First-principles data

Task: estimate the BLYP result for InGaBAlSb4 (Pm).
Answer: enthalpy of formation 0.0 eV atom⁻¹

Q: What does WC give for ordered AlAs0.8Sb0.2 (I-4m2)?
A: The calculated Eg^dir is 1.165 eV.